First-principles data

Q: What does ωB97X-D3(BJ) give for the SiHCl3 + SiH4 → SiH2Cl2 + SiH3Cl TS (ligand exchange, gas phase) (on the singlet potential energy surface)?
A: The r(Si–Cl) for the bond being formed is 2.44 Å and the Mayer bond order between the bond-forming Si and Cl atoms is 0.53.

Task: estimate the ωB97X-D3(BJ) result for the transition state of the gas-phase ligand exchange SnHCl3 + SiH4 → SnH2Cl2 + SiH3Cl (singlet path).
Answer: r(Si–Cl) for the bond being formed 2.44 Å and Mayer bond order between the bond-forming Si and Cl atoms 0.56

Task: estimate the ωB97X-D3(BJ) result for the AlH2Cl + SiH4 → AlH3 + SiH3Cl TS (ligand exchange, gas phase) (on the singlet potential energy surface).
Answer: r(Si–Cl) for the bond being formed 2.36 Å and Mayer bond order between the bond-forming Si and Cl atoms 0.60

Q: What does ωB97X-D3(BJ) give for the gas-phase protonolysis TS for SiHCl2F + HF → SiHClF2 + HCl (on the singlet potential energy surface)?
A: The interatomic distance R(Si-Cl) of the cleaving bond is 2.34 Å, the bond order (Mayer) of the Si–Cl bond undergoing cleavage is 0.74, the interatomic distance R(H-F) of the cleaving bond is 1.05 Å, the bond order (Mayer) of the H–F bond undergoing cleavage is 0.61, the r(Si–F) for the bond being formed is 1.89 Å and the Mayer bond order between the bond-forming Si and F atoms is 0.57.